Relaxed structures from a DFT study of Re on In's site in InAl3As4 (P-43m)

They can include metastable forms and reference structures, such as a clean host or a free molecule. Learned potentials proposed many of the starting structures, and made any amorphous part.

A periodic cell (Al18As24In5Re, charge +4), relaxed in r2SCAN with forces of up to 0.13 eV/Å left:
48
Lattice="-5.7807 -5.7807 5.7807 -5.7807 5.7807 5.7807 -5.7807 0 -11.5614" pbc="T T T"
As -7.134 -1.345 -10.194
Al -8.71 0.112 -8.626
As -10.029 -1.5 -7.31
As -7.299 1.536 -7.24
Al -8.619 -2.862 -5.856
Re -11.554 -5.756 -5.781
In -5.794 -0.011 -5.739
Al -8.644 2.882 -5.681
As -10.183 -4.373 -4.401
As -7.298 -1.541 -4.268
As -10.052 1.479 -4.277
Al -11.637 -2.862 -2.853
Al -2.936 -0.057 -2.915
Al -8.655 -0.031 -2.881
Al -11.449 2.87 -2.858
Al -5.793 2.867 -2.884
As -7.289 -4.275 -1.536
As -10.022 -1.559 -1.532
As -4.305 -1.487 -1.492
As -13.025 1.53 -1.528
As -7.3 1.496 -1.503
As -10.054 4.318 -1.492
Al -8.673 -2.945 0
In -11.497 -0.016 -0.038
In -5.836 -0.022 0.022
Al -8.666 2.88 -0.001
As -10.055 -4.278 1.531
As -7.316 -1.556 1.525
As -13.024 -1.476 1.485
As -10.037 1.498 1.497
As -4.323 1.53 1.525
As -7.284 4.326 1.479
Al -5.705 -2.863 2.847
Al -14.404 -0.057 2.903
Al -8.687 -0.032 2.875
Al -11.555 2.865 2.872
Al -5.891 2.877 2.85
As -10.042 -1.546 4.259
As -7.287 1.48 4.27
As -7.162 -4.381 4.413
In -11.54 -0.008 5.724
Al -8.69 2.874 5.681
In -5.774 0.001 5.77
Al -8.725 -2.86 5.855
As -10.044 1.531 7.242
As -7.307 -1.487 7.301
Al -8.626 0.111 8.618
As -10.21 -1.35 10.189

A periodic cell (Al18As24In5Re, charge +2, atomic moments summing to 1.7 μB), relaxed in r2SCAN with forces of up to 0.14 eV/Å left:
48
Lattice="-5.7807 -5.7807 5.7807 -5.7807 5.7807 5.7807 -5.7807 0 -11.5614" pbc="T T T"
Al -8.678 0.075 -8.653
As -7.3 1.534 -7.25
Al -8.65 -2.874 -5.845
In -5.788 -0.006 -5.754
Al -8.668 2.904 -5.711
As -10.158 -4.364 -4.379
As -13.081 -1.48 -4.259
As -7.306 -1.534 -4.281
As -10.047 1.487 -4.271
Al -11.617 -2.877 -2.877
Al -8.658 -0.02 -2.885
Al -2.906 -0.049 -2.897
Al -11.488 2.903 -2.895
Al -5.777 2.87 -2.878
As -7.296 -4.283 -1.533
As -10.039 -1.546 -1.531
As -4.308 -1.499 -1.508
As -13.041 1.535 -1.539
As -7.288 1.492 -1.499
As -10.052 4.294 -1.49
Al -8.668 -2.923 -0.003
In -11.532 -0.006 -0.039
In -5.801 -0.006 0.027
Al -8.669 2.879 -0.003
As -1.408 -1.391 1.404
As -10.042 -4.282 1.526
As -13.028 -1.494 1.499
As -7.296 -1.543 1.521
As -10.05 1.492 1.493
As -4.303 1.536 1.536
As -7.286 4.298 1.481
Al -5.726 -2.878 2.87
Al -14.433 -0.049 2.89
Al -8.679 -0.02 2.877
Al -11.565 2.869 2.869
Al -5.856 2.905 2.889
As -10.03 -1.538 4.27
As -4.257 -1.488 4.253
As -7.294 1.487 4.267
As -7.186 -4.364 4.377
In -11.546 -0.008 5.742
Al -8.671 2.903 5.709
Re -5.782 -5.767 5.78
Al -8.688 -2.874 5.842
In -5.777 0.014 5.775
As -10.043 1.532 7.249
Al -8.663 0.076 8.648
As -10.158 -1.389 10.158

A periodic cell (Al18As24In5Re), relaxed in r2SCAN with forces of up to 0.16 eV/Å left:
48
Lattice="-5.7807 -5.7807 5.7807 -5.7807 5.7807 5.7807 -5.7807 0 -11.5614" pbc="T T T"
As -7.309 1.519 -7.28
Al -8.7 -2.913 -5.813
In -5.799 -0.009 -5.786
Al -8.699 2.905 -5.769
As -10.169 -4.385 -4.389
As -7.313 -1.532 -4.296
As -10.061 1.489 -4.279
Al -11.587 -2.915 -2.917
Al -8.677 -0.02 -2.899
Al -2.884 -0.021 -2.879
Al -11.555 2.908 -2.925
Al -5.786 2.871 -2.892
As -7.307 -4.296 -1.528
As -10.062 -1.538 -1.53
As -4.299 -1.517 -1.52
As -13.068 1.521 -1.538
As -7.293 1.483 -1.503
As -10.065 4.273 -1.511
Al -8.681 -2.917 -0.01
In -11.572 -0.015 -0.037
In -5.784 -0.015 0.017
Al -8.682 2.881 -0.01
As -1.427 -1.403 1.402
As -10.053 -4.295 1.511
As -13.061 -1.512 1.501
As -7.298 -1.539 1.511
As -10.069 1.485 1.487
As -4.296 1.522 1.524
As -7.3 4.275 1.488
Al -5.778 -2.917 2.901
Al -14.476 -0.02 2.862
Al -8.684 -0.019 2.879
Al -2.889 0.016 2.878
Al -11.58 2.872 2.872
Al -5.812 2.911 2.907
As -10.047 -1.535 4.27
As -4.277 -1.506 4.254
As -7.302 1.489 4.265
As -7.202 -4.382 4.377
Al -8.666 -2.908 5.799
In -11.559 -0.014 5.761
In -5.79 -0.004 5.771
Al -8.661 2.907 5.756
Re -5.789 5.77 5.768
As -7.307 -1.499 7.294
As -10.057 1.521 7.26
Al -8.697 0.021 8.667
As -10.154 -1.409 10.144

A periodic cell (Al18As24In5Re, atomic moments summing to 1.5 μB), relaxed in r2SCAN with forces of up to 0.14 eV/Å left:
48
Lattice="-5.7807 -5.7807 5.7807 -5.7807 5.7807 5.7807 -5.7807 0 -11.5614" pbc="T T T"
As -7.303 1.501 -7.289
Al -8.679 -2.921 -5.818
In -5.788 -0.007 -5.786
Al -8.668 2.912 -5.787
As -10.146 -4.4 -4.426
As -7.312 -1.52 -4.303
As -10.058 1.511 -4.3
Al -11.58 -2.948 -2.939
Al -8.683 -0.006 -2.91
Al -2.897 -0.027 -2.863
Al -11.555 2.935 -2.945
Al -5.779 2.88 -2.884
As -13.048 1.528 -1.555
As -7.316 -4.288 -1.54
As -10.057 -1.549 -1.549
As -4.32 -1.514 -1.509
As -15.854 -1.391 -1.451
As -7.295 1.487 -1.504
As -10.057 4.278 -1.518
In -11.554 -0.01 -0.055
Al -8.682 -2.909 -0.008
In -5.802 -0.011 0.033
Al -8.68 2.885 -0.008
As -1.506 -1.383 1.433
As -10.05 -4.289 1.522
As -13.04 -1.509 1.489
As -7.302 -1.546 1.529
As -10.067 1.489 1.488
As -4.317 1.528 1.542
As -7.304 4.284 1.498
Al -14.466 -0.029 2.846
Al -5.786 -2.95 2.921
Al -8.68 -0.006 2.891
Al -2.933 0.014 2.903
Al -11.586 2.88 2.865
Al -5.812 2.936 2.927
As -10.049 -1.522 4.282
As -4.293 -1.524 4.27
As -7.306 1.511 4.284
As -7.224 -4.396 4.413
Al -8.687 -2.919 5.805
In -11.572 -0.006 5.76
In -5.79 -0.006 5.77
Al -8.693 2.912 5.774
Re -5.789 5.707 5.767
As -7.289 -1.519 7.274
As -10.062 1.499 7.273
Al -8.649 0.015 8.642

A periodic cell (Al18As24In5Re, charge -2), relaxed in r2SCAN with forces of up to 0.11 eV/Å left:
48
Lattice="-5.7807 -5.7807 5.7807 -5.7807 5.7807 5.7807 -5.7807 0 -11.5614" pbc="T T T"
As -9.981 -1.545 -7.309
As -7.317 1.547 -7.345
Al -8.576 -2.815 -5.767
In -5.784 0.079 -5.823
Al -8.708 2.957 -5.834
As -10.054 -4.3 -4.458
As -7.231 -1.424 -4.263
As -10.079 1.54 -4.339
Al -11.523 -2.936 -2.97
Al -11.587 2.994 -2.998
Al -5.801 -2.88 -2.877
Al -2.979 -0.016 -2.876
Al -8.686 0.057 -2.921
As -10.056 -1.496 -1.565
As -13.045 1.565 -1.586
As -7.336 -4.252 -1.514
As -4.348 -1.504 -1.472
As -7.305 1.544 -1.512
As -10.074 4.321 -1.546
In -11.567 0.037 -0.078
Al -8.646 -2.781 0.033
Al -8.703 2.93 -0.02
In -5.899 -0.02 0.07
As -1.391 -1.283 1.309
As -10.063 -4.232 1.486
As -13.058 -1.476 1.467
As -10.088 1.531 1.479
As -4.344 1.535 1.535
As -7.332 4.307 1.505
As -7.248 -1.571 1.61
Al -14.477 0.031 2.832
Al -8.665 -0.01 2.824
Al -2.883 -0.009 2.814
Al -11.568 -2.859 2.883
Al -5.817 2.941 2.937
Al -5.116 -3.854 3.837
As -7.419 -4.345 4.317
As -10.085 -1.465 4.282
As -7.333 1.534 4.285
Re -5.669 -5.633 5.612
In -5.753 -0.022 5.679
Al -8.732 -2.91 5.782
In -11.578 0.051 5.808
Al -8.668 2.962 5.825
As -7.218 -1.55 7.196
As -10.013 1.502 7.313
Al -8.571 -0.034 8.563
As -10.073 -1.326 10.034

A periodic cell (Al18As24In5Re, charge -2, atomic moments summing to 1.1 μB), relaxed in r2SCAN:
48
Lattice="-5.7807 -5.7807 5.7807 -5.7807 5.7807 5.7807 -5.7807 0 -11.5614" pbc="T T T"
As -7.322 1.526 -7.285
Al -8.714 -2.965 -5.774
In -5.806 0.01 -5.806
Al -8.703 2.964 -5.81
As -10.127 -4.433 -4.351
As -13.051 -1.533 -4.287
As -7.31 -1.515 -4.299
As -10.063 1.536 -4.292
Al -11.543 -2.963 -2.937
Al -5.796 -2.881 -2.892
Al -8.681 0.015 -2.915
Al -2.882 0.017 -2.894
Al -11.587 2.956 -2.931
As -7.275 -4.273 -1.488
As -10.056 -1.514 -1.533
As -4.281 -1.499 -1.523
As -13.054 1.515 -1.536
As -7.283 1.503 -1.507
As -10.049 4.279 -1.503
Al -8.669 -2.875 0
In -11.566 -0.001 -0.026
In -5.768 0 0.018
Al -8.671 2.896 -0.002
As -1.436 -1.35 1.437
As -10.067 -4.272 1.485
As -13.057 -1.495 1.516
As -7.279 -1.511 1.528
As -10.058 1.504 1.506
As -4.285 1.516 1.532
As -7.291 4.281 1.495
Al -5.795 -2.965 2.929
Al -11.549 -2.881 2.886
Al -14.457 0.018 2.887
Al -8.658 0.015 2.91
Al -2.894 -0.022 2.89
Al -5.756 2.957 2.926
As -7.215 -4.432 4.343
As -10.029 -1.519 4.289
As -4.284 -1.539 4.278
As -7.279 1.538 4.288
Al -8.623 -2.962 5.768
In -11.532 0.007 5.794
In -5.777 -0.014 5.774
Al -8.637 2.963 5.808
Re -5.779 5.777 5.775
As -10.019 1.523 7.278
Al -8.663 -0.021 8.665
As -10.122 -1.35 10.118

A periodic cell (Al18As24In5Re, charge -4), relaxed in r2SCAN:
48
Lattice="-5.7807 -5.7807 5.7807 -5.7807 5.7807 5.7807 -5.7807 0 -11.5614" pbc="T T T"
As -7.301 1.522 -7.375
As -9.943 -1.525 -7.307
In -5.794 0.044 -5.856
Al -8.697 2.938 -5.865
Al -8.65 -2.91 -5.739
As -10.09 -4.44 -4.47
As -7.251 -1.466 -4.277
As -10.06 1.53 -4.323
Al -11.497 -2.988 -3.029
Al -11.614 2.989 -3.017
Al -5.802 -2.876 -2.857
Al -14.42 -0.071 -2.889
Al -8.675 0.038 -2.917
Al -2.986 -0.024 -2.859
As -10.066 -1.515 -1.58
As -13.042 1.543 -1.563
As -10.052 4.28 -1.552
As -7.326 -4.245 -1.47
As -4.33 -1.518 -1.452
As -7.279 1.556 -1.532
As -15.906 -1.315 -1.372
In -11.552 0.026 -0.064
Al -8.655 -2.765 0.037
Al -8.676 2.925 -0.007
In -5.894 -0.018 0.069
As -1.288 -1.243 1.246
As -10.077 -4.252 1.45
As -13.057 -1.484 1.466
As -10.076 1.54 1.5
As -7.309 4.301 1.534
As -7.236 -1.576 1.613
As -4.345 1.516 1.552
Al -2.829 -0.054 2.759
Al -14.466 0.046 2.842
Al -8.651 -0.012 2.833
Al -11.538 -2.844 2.865
Al -5.756 2.968 2.995
Al -5.195 -3.744 3.744
As -7.557 -4.19 4.175
As -10.089 -1.437 4.299
As -7.314 1.524 4.281
Re -5.818 -5.444 5.455
In -5.748 -0.042 5.704
Al -8.743 -2.918 5.813
In -11.559 0.082 5.848
Al -8.598 2.991 5.857
As -7.25 -1.545 7.237
As -9.951 1.52 7.317

A periodic cell (Al18As24In5Re, charge -4, atomic moments summing to 1.3 μB), relaxed in r2SCAN:
48
Lattice="-5.7807 -5.7807 5.7807 -5.7807 5.7807 5.7807 -5.7807 0 -11.5614" pbc="T T T"
As -7.292 1.526 -7.365
As -9.961 -1.528 -7.327
Al -8.711 2.927 -5.872
In -5.788 0.054 -5.836
Al -8.657 -2.879 -5.749
As -10.074 -4.333 -4.393
As -7.262 -1.443 -4.272
As -10.076 1.532 -4.33
Al -11.51 -2.939 -2.999
Al -11.625 2.988 -3.014
Al -5.822 -2.859 -2.854
Al -2.964 0.01 -2.863
Al -8.689 0.056 -2.911
As -10.081 -1.479 -1.557
As -13.058 1.55 -1.564
As -10.064 4.293 -1.55
As -7.338 -4.235 -1.464
As -4.317 -1.521 -1.471
As -7.288 1.557 -1.524
Al -8.662 -2.741 0.04
In -11.57 0.046 -0.047
Al -8.688 2.935 -0.008
In -5.882 -0.039 0.055
As -1.313 -1.267 1.26
As -10.073 -4.227 1.463
As -13.089 -1.474 1.464
As -4.328 1.502 1.507
As -10.096 1.564 1.507
As -7.313 4.3 1.527
As -7.245 -1.568 1.61
Al -8.662 -0.005 2.81
Al -2.823 -0.039 2.768
Al -11.566 -2.83 2.862
Al -14.483 0.063 2.851
Al -5.761 2.919 2.942
Al -5.157 -3.82 3.818
As -7.478 -4.306 4.288
As -10.098 -1.431 4.276
As -7.318 1.512 4.264
Re -5.655 -5.555 5.541
In -5.747 -0.047 5.686
Al -8.722 -2.911 5.761
In -11.568 0.075 5.84
Al -8.599 2.963 5.84
As -7.249 -1.535 7.215
As -9.986 1.522 7.311
Al -8.643 -0.058 8.636
As -10.094 -1.405 10.071

A periodic cell (Al18As24In5Re, charge -3, atomic moments summing to 0.7 μB), relaxed in r2SCAN:
48
Lattice="-5.7807 -5.7807 5.7807 -5.7807 5.7807 5.7807 -5.7807 0 -11.5614" pbc="T T T"
As -7.301 1.535 -7.361
As -9.966 -1.531 -7.313
Al -8.7 2.943 -5.852
Al -8.622 -2.871 -5.756
In -5.793 0.054 -5.836
As -10.046 -4.385 -4.449
As -7.253 -1.448 -4.269
As -10.07 1.534 -4.33
Al -11.503 -2.969 -3.013
Al -11.601 2.991 -3.007
Al -5.813 -2.87 -2.857
Al -14.387 -0.057 -2.94
Al -8.685 0.047 -2.915
Al -2.991 -0.016 -2.876
As -10.069 -1.511 -1.577
As -13.04 1.552 -1.573
As -7.333 -4.243 -1.472
As -4.337 -1.511 -1.456
As -7.292 1.555 -1.526
As -10.06 4.299 -1.547
As -15.868 -1.331 -1.44
In -11.555 0.03 -0.065
Al -8.65 -2.757 0.041
Al -8.688 2.927 -0.009
In -5.902 -0.021 0.07
As -1.34 -1.272 1.286
As -10.071 -4.238 1.463
As -13.06 -1.479 1.467
As -10.091 1.549 1.5
As -4.344 1.524 1.537
As -7.318 4.301 1.527
As -7.24 -1.575 1.616
Al -8.656 -0.009 2.811
Al -2.85 -0.027 2.79
Al -11.553 -2.845 2.87
Al -14.459 0.042 2.851
Al -5.774 2.954 2.971
Al -5.169 -3.795 3.784
As -7.508 -4.263 4.229
As -10.085 -1.441 4.283
As -7.323 1.523 4.273
Re -5.738 -5.524 5.526
In -5.752 -0.033 5.69
Al -8.743 -2.91 5.782
In -11.569 0.064 5.835
Al -8.622 2.967 5.837
As -7.237 -1.551 7.211
As -9.98 1.508 7.31

A periodic cell (Al18As24In5Re, charge -3, atomic moments summing to 2.2 μB), relaxed in r2SCAN with forces of up to 0.17 eV/Å left:
48
Lattice="-5.7807 -5.7807 5.7807 -5.7807 5.7807 5.7807 -5.7807 0 -11.5614" pbc="T T T"
As -9.954 -1.508 -7.317
As -7.295 1.536 -7.346
Al -8.716 2.924 -5.851
In -5.798 0.047 -5.831
Al -8.649 -2.865 -5.744
As -10.078 -4.297 -4.354
As -7.245 -1.458 -4.262
As -10.071 1.515 -4.322
Al -11.525 -2.91 -2.959
Al -11.599 2.972 -2.995
Al -5.794 -2.879 -2.862
Al -8.679 0.04 -2.909
Al -2.969 0.003 -2.891
As -13.067 1.556 -1.566
As -7.331 -4.24 -1.487
As -10.067 -1.472 -1.535
As -4.307 -1.513 -1.481
As -7.293 1.531 -1.506
As -10.068 4.292 -1.534
In -11.582 0.045 -0.051
Al -8.666 -2.779 0.039
Al -8.687 2.925 -0.01
In -5.87 -0.045 0.058
As -1.301 -1.291 1.288
As -10.096 -4.239 1.468
As -13.092 -1.473 1.469
As -10.081 1.534 1.491
As -4.312 1.504 1.502
As -7.311 4.3 1.511
As -7.256 -1.57 1.603
Al -8.668 -0.014 2.831
Al -2.812 -0.024 2.778
Al -11.583 -2.85 2.876
Al -14.489 0.051 2.861
Al -5.773 2.908 2.91
Al -5.147 -3.754 3.751
As -7.492 -4.297 4.287
As -10.118 -1.441 4.28
As -7.308 1.519 4.259
Re -5.664 -5.504 5.499
In -5.755 -0.034 5.69
Al -8.734 -2.881 5.771
In -11.58 0.077 5.823
Al -8.592 2.97 5.822
As -7.246 -1.526 7.226
As -9.981 1.519 7.287
Al -8.645 -0.051 8.629
As -10.1 -1.434 10.05

A periodic cell (Al18As24In5Re, charge -1, atomic moments summing to 0.6 μB), relaxed in r2SCAN with forces of up to 0.13 eV/Å left:
48
Lattice="-5.7807 -5.7807 5.7807 -5.7807 5.7807 5.7807 -5.7807 0 -11.5614" pbc="T T T"
As -7.308 1.511 -7.294
Al -8.712 -2.939 -5.795
In -5.796 -0.004 -5.795
Al -8.687 2.921 -5.802
As -10.179 -4.419 -4.427
As -7.316 -1.521 -4.302
As -10.065 1.515 -4.296
Al -11.567 -2.951 -2.952
Al -5.806 -2.897 -2.908
Al -8.687 -0.003 -2.911
Al -2.879 0.001 -2.855
Al -11.579 2.932 -2.938
Al -5.779 2.883 -2.891
As -7.312 -4.291 -1.529
As -10.065 -1.538 -1.542
As -4.306 -1.516 -1.517
As -15.871 -1.387 -1.459
As -13.062 1.523 -1.541
As -7.294 1.49 -1.505
As -10.057 4.277 -1.521
Al -8.681 -2.9 -0.009
In -11.572 -0.012 -0.044
In -5.787 -0.011 0.023
Al -8.681 2.891 -0.008
As -1.492 -1.384 1.44
As -10.052 -4.29 1.512
As -13.056 -1.512 1.499
As -7.295 -1.536 1.523
As -10.069 1.49 1.49
As -4.302 1.523 1.527
As -7.305 4.282 1.5
Al -14.485 0 2.838
Al -5.797 -2.951 2.934
Al -8.675 -0.002 2.893
Al -2.918 0.001 2.891
Al -5.789 2.933 2.92
As -10.043 -1.525 4.28
As -4.29 -1.522 4.271
As -7.299 1.516 4.282
As -7.189 -4.416 4.41
Al -8.651 -2.937 5.781
In -11.563 -0.006 5.77
In -5.79 -0.013 5.77
Al -8.676 2.92 5.789
Re -5.79 5.685 5.768
As -7.29 -1.517 7.273
As -10.057 1.509 7.277
Al -8.664 0.003 8.654

A periodic cell (Al18As24In5Re, charge -1, atomic moments summing to 2.2 μB), relaxed in r2SCAN:
48
Lattice="-5.7807 -5.7807 5.7807 -5.7807 5.7807 5.7807 -5.7807 0 -11.5614" pbc="T T T"
As -7.333 1.515 -7.285
Al -8.707 -2.967 -5.784
In -5.821 -0.005 -5.803
Al -8.706 2.951 -5.801
As -10.107 -4.433 -4.326
As -7.321 -1.528 -4.3
As -10.075 1.526 -4.296
Al -11.561 -2.968 -2.928
Al -5.804 -2.896 -2.902
Al -8.692 0.002 -2.919
Al -2.916 -0.011 -2.918
Al -11.583 2.946 -2.929
Al -5.782 2.884 -2.897
As -7.282 -4.282 -1.495
As -10.064 -1.529 -1.541
As -4.301 -1.506 -1.524
As -13.06 1.508 -1.546
As -7.296 1.49 -1.512
As -10.061 4.273 -1.501
Al -8.681 -2.891 -0.008
In -11.567 -0.01 -0.036
In -5.791 -0.011 0.015
Al -8.682 2.879 -0.008
As -10.082 -4.282 1.478
As -13.059 -1.501 1.506
As -7.295 -1.527 1.522
As -1.472 -1.364 1.452
As -10.068 1.49 1.499
As -4.303 1.509 1.529
As -7.302 4.276 1.482
Al -5.804 -2.971 2.911
Al -14.447 -0.011 2.901
Al -8.671 0.002 2.901
Al -2.926 -0.016 2.905
Al -5.783 2.947 2.91
As -7.257 -4.437 4.313
As -4.299 -1.554 4.277
As -10.041 -1.532 4.278
As -7.289 1.526 4.28
Al -8.655 -2.967 5.766
In -11.54 -0.006 5.78
In -5.79 -0.018 5.769
Al -8.656 2.95 5.786
Re -5.789 5.772 5.772
As -7.281 -1.548 7.264
As -10.031 1.513 7.267
Al -8.656 -0.016 8.639
As -10.111 -1.368 10.091

A periodic cell (Al18As24In5Re, charge +1, atomic moments summing to 0.9 μB), relaxed in r2SCAN with forces of up to 0.14 eV/Å left:
48
Lattice="-5.7807 -5.7807 5.7807 -5.7807 5.7807 5.7807 -5.7807 0 -11.5614" pbc="T T T"
Al -8.654 0.048 -8.677
As -7.287 1.524 -7.266
As -10.149 4.371 -7.185
Al -8.659 -2.89 -5.835
In -5.775 -0.003 -5.769
Al -8.67 2.908 -5.746
As -10.149 -4.362 -4.398
As -13.075 -1.487 -4.265
As -7.298 -1.525 -4.295
As -10.042 1.493 -4.28
Al -11.589 -2.897 -2.901
Al -8.656 -0.014 -2.896
Al -2.88 -0.036 -2.89
Al -11.511 2.91 -2.913
Al -5.768 2.878 -2.885
As -7.298 -4.282 -1.543
As -10.039 -1.539 -1.537
As -4.294 -1.505 -1.518
As -13.043 1.527 -1.545
As -7.277 1.492 -1.504
As -10.046 4.286 -1.502
Al -8.663 -2.913 -0.011
In -11.539 -0.007 -0.045
In -5.781 -0.007 0.02
Al -8.663 2.883 -0.01
As -10.031 -4.281 1.521
As -13.031 -1.5 1.495
As -7.285 -1.536 1.512
As -10.049 1.493 1.485
As -4.287 1.531 1.527
As -7.28 4.291 1.479
Al -5.742 -2.9 2.878
Al -14.448 -0.036 2.868
Al -8.67 -0.015 2.874
Al -11.562 2.878 2.862
Al -5.821 2.913 2.894
As -4.252 -1.495 4.242
As -10.027 -1.529 4.269
As -7.287 1.493 4.26
As -7.183 -4.362 4.379
In -11.549 -0.005 5.74
Al -8.659 2.905 5.729
Re -5.776 -5.776 5.773
Al -8.668 -2.889 5.815
In -5.771 0.008 5.767
As -10.044 1.52 7.248
As -7.185 4.369 7.171
Al -8.675 0.048 8.656

A periodic cell (Al18As24In5Re, charge +1, atomic moments summing to 2.4 μB), relaxed in r2SCAN with forces of up to 0.14 eV/Å left:
48
Lattice="-5.7807 -5.7807 5.7807 -5.7807 5.7807 5.7807 -5.7807 0 -11.5614" pbc="T T T"
As -7.289 1.514 -7.282
Al -8.645 -2.902 -5.842
In -5.774 -0.005 -5.779
Al -8.639 2.914 -5.762
As -10.122 -4.388 -4.421
As -7.298 -1.525 -4.3
As -10.038 1.514 -4.302
Al -11.582 -2.926 -2.93
Al -14.392 0.046 -2.94
Al -8.662 -0.005 -2.909
Al -2.901 -0.035 -2.876
Al -11.508 2.942 -2.942
Al -5.763 2.877 -2.886
As -10.036 -1.551 -1.557
As -13.018 1.543 -1.566
As -7.295 -4.284 -1.539
As -4.314 -1.503 -1.507
As -15.819 -1.372 -1.462
As -7.281 1.492 -1.506
As -10.037 4.293 -1.514
In -11.523 -0.002 -0.063
Al -8.664 -2.911 -0.01
In -5.799 -0.004 0.036
Al -8.663 2.885 -0.01
As -1.506 -1.365 1.442
As -10.035 -4.284 1.517
As -13.009 -1.497 1.484
As -7.289 -1.549 1.533
As -10.045 1.493 1.487
As -4.314 1.542 1.546
As -7.29 4.299 1.492
Al -5.749 -2.928 2.91
Al -14.427 -0.037 2.856
Al -8.665 -0.006 2.887
Al -2.936 0.046 2.919
Al -11.567 2.877 2.864
Al -5.822 2.944 2.918
As -10.03 -1.526 4.276
As -4.276 -1.511 4.272
As -7.29 1.516 4.281
As -7.216 -4.385 4.406
Al -8.685 2.915 5.745
Al -8.686 -2.898 5.823
In -11.55 -0.004 5.752
In -5.772 0.01 5.767
Re -5.773 5.711 5.766
As -7.27 -1.505 7.268
As -10.04 1.514 7.265

A periodic cell (Al18As24In5Re, charge +3, atomic moments summing to 0.9 μB), relaxed in r2SCAN with forces of up to 0.15 eV/Å left:
48
Lattice="-5.7807 -5.7807 5.7807 -5.7807 5.7807 5.7807 -5.7807 0 -11.5614" pbc="T T T"
As -7.139 -1.372 -10.161
As -10.022 -1.496 -7.315
As -7.294 1.534 -7.264
Al -8.626 -2.878 -5.861
In -5.792 -0.013 -5.758
Al -8.647 2.89 -5.71
As -10.182 -4.375 -4.383
As -7.299 -1.543 -4.278
As -10.04 1.477 -4.288
Al -11.615 -2.867 -2.876
Al -2.917 -0.051 -2.905
Al -8.655 -0.031 -2.889
Al -14.408 0.088 -2.926
Al -11.463 2.886 -2.898
Al -5.782 2.863 -2.892
As -7.284 -4.287 -1.535
As -10.03 -1.555 -1.534
As -4.305 -1.495 -1.505
As -13.017 1.531 -1.542
As -7.291 1.495 -1.512
As -10.048 4.309 -1.503
Al -8.664 -2.933 -0.008
In -11.508 -0.007 -0.038
In -5.815 -0.01 0.014
Al -8.666 2.878 -0.009
As -10.045 -4.283 1.52
As -7.293 -1.553 1.515
As -13.021 -1.486 1.483
As -10.039 1.496 1.496
As -4.314 1.533 1.522
As -7.285 4.313 1.477
Al -5.71 -2.868 2.856
Al -14.413 -0.05 2.887
Al -8.675 -0.031 2.867
Al -2.915 0.088 2.901
Al -11.556 2.863 2.871
Al -5.869 2.892 2.87
As -10.029 -1.548 4.254
As -7.287 1.479 4.264
As -7.152 -4.369 4.366
In -11.531 -0.014 5.735
Al -8.68 2.885 5.688
Re -5.777 -5.766 5.769
Al -8.699 -2.874 5.843
In -5.769 -0.002 5.762
As -10.034 1.531 7.248
As -7.297 -1.487 7.292
As -10.193 -1.369 10.14

A periodic cell (Al18As24In5Re, charge -2), relaxed in r2SCAN with forces of up to 0.16 eV/Å left:
48
Lattice="-5.7807 -5.7807 5.7807 -5.7807 5.7807 5.7807 -5.7807 0 -11.5614" pbc="T T T"
As -7.378 1.482 -7.285
In -5.831 -0.003 -5.789
Al -8.8 2.938 -5.811
Al -8.737 -2.948 -5.641
As -10.223 -4.465 -4.471
As -10.133 1.483 -4.267
As -7.314 -1.507 -4.239
As -4.288 1.447 -4.227
Al -11.606 -3.026 -2.998
Al -11.737 2.929 -2.98
Al -8.751 -0.029 -2.879
Al -5.821 2.849 -2.875
Al -5.829 -2.916 -2.847
Al -2.83 -0.032 -2.8
As -7.362 -4.339 -1.511
As -10.143 -1.588 -1.541
As -4.296 -1.557 -1.457
As -13.199 1.489 -1.524
As -7.342 1.464 -1.482
As -10.141 4.232 -1.528
Al -8.741 -2.928 0.001
In -11.676 -0.047 -0.05
In -5.787 -0.009 0.036
Al -8.757 2.858 0
As -13.114 -1.564 1.507
As -7.365 -1.506 1.491
As -10.151 1.454 1.5
As -7.351 4.216 1.511
As -4.306 1.489 1.576
Al -2.852 -0.148 2.825
Al -14.562 -0.032 2.797
Al -5.987 -2.959 2.929
Al -8.743 -0.027 2.915
Al -5.806 2.941 2.975
As -10.078 -1.58 4.317
As -4.314 -1.614 4.26
As -7.355 1.481 4.3
As -7.134 -4.481 4.443
Re -4.431 -4.417 4.387
As -4.553 4.447 4.507
Al -8.616 -3.019 5.784
In -5.818 -0.065 5.76
In -11.604 -0.046 5.822
Al -8.639 2.915 5.921
As -7.129 4.446 7.074
As -7.336 -1.546 7.289
As -10.125 1.489 7.364
Al -8.799 -0.204 8.73

A periodic cell (Al18As24In5Re, charge -2, atomic moments summing to 1.5 μB), relaxed in r2SCAN with forces of up to 0.25 eV/Å left:
48
Lattice="-5.7807 -5.7807 5.7807 -5.7807 5.7807 5.7807 -5.7807 0 -11.5614" pbc="T T T"
As -7.388 1.471 -7.331
In -5.83 -0.002 -5.827
Al -8.759 2.937 -5.829
Al -8.683 -2.994 -5.742
As -10.211 -4.439 -4.482
As -7.305 -1.526 -4.291
As -4.313 1.446 -4.251
As -10.085 1.494 -4.293
Al -11.613 -3.01 -3.01
Al -11.654 2.934 -2.985
Al -5.831 -2.91 -2.856
Al -8.725 -0.04 -2.914
Al -5.828 2.848 -2.886
Al -14.515 -0.106 -2.78
Al -2.896 -0.016 -2.788
As -10.106 -1.604 -1.566
As -7.359 -4.335 -1.526
As -13.04 1.479 -1.524
As -7.346 1.459 -1.491
As -10.093 4.252 -1.546
As -4.31 -1.575 -1.439
Al -8.741 -2.945 -0.012
In -11.572 -0.053 -0.038
In -5.798 -0.013 0.045
Al -8.739 2.871 0
As -13.094 -1.545 1.492
As -7.389 -1.51 1.495
As -10.11 1.473 1.526
As -7.371 4.229 1.541
As -4.324 1.48 1.601
Al -2.878 -0.175 2.826
Al -14.548 -0.016 2.777
Al -6.008 -2.953 2.933
Al -8.736 -0.018 2.94
Al -5.828 2.933 2.985
As -10.109 -1.563 4.313
As -4.358 -1.615 4.295
As -7.372 1.498 4.337
As -7.227 -4.476 4.47
Re -4.598 -4.513 4.472
As -4.505 4.42 4.465
Al -8.683 -2.998 5.787
In -11.633 -0.05 5.819
In -5.835 -0.05 5.795
Al -8.653 2.922 5.962
As -7.139 4.425 7.118
As -7.365 -1.536 7.297
As -10.162 1.465 7.376
